| formula | space group | theory | result |
|---|---|---|---|
| CdO$_{6}$Sb$_{2}$ | P-31m, #162 | r2SCAN shifted to the HSE06 gap | refractive index at 589 nm (across c) 1.96; refractive index at 589 nm (along c) 1.90 |
| BiCd$_{2}$Na$_{3}$O$_{6}$ | C2/m, #12 | r²SCAN | volume 13.0 Å³/atom |
| Ga$_{7}$Sr | C2/m, #12 | r²SCAN | absorption of a small sphere in water (400 to 700 nm) 8.4 μm²/μm³; absorption of a small sphere in water (700 to 1350 nm) 2.4 μm²/μm³ |
| Co$_{6}$MoTi | Pmm2, #25 | r²SCAN | states at the Fermi level per eV per atom of its element (Ti 3d) 0.63; states at the Fermi level per eV per atom of its element (Mo 4d) 0.70; states at the Fermi level per eV per atom of its element (Co 3d) 0.68 |
| Mn$_{2}$Nb$_{3}$Ru | P4/mmm, #123 | r²SCAN | shear modulus 94.8 GPa; Young's modulus 251 GPa; Poisson ratio 0.32; density 9.20 g/cm³; hydrostatic bulk modulus 239 GPa; universal anisotropy index 0.35 |
| BaIn$_{4}$LaPd$_{2}$ | Amm2, #38 | r²SCAN | elastic constant (C44) 13.4 GPa; elastic constant (C55) 21.3 GPa; elastic constant (C66) 48.1 GPa |
| Cr6GaAl | Pm-3 | r²SCAN | nearest neighbours (Cr–Cr) 2.43 Å; nearest neighbours (Cr–Al) 2.72 Å; nearest neighbours (Cr–Ga) 2.72 Å |
| Cu$_{9}$In$_{2}$La$_{3}$ | Immm, #71 | r²SCAN | interband ε2 (0.5 eV) 105; interband ε2 (0.75 eV) 60; interband ε2 (1 eV) 43; interband ε2 (1.25 eV) 33; interband ε2 (1.5 eV) 25; interband ε2 (2 eV) 16 |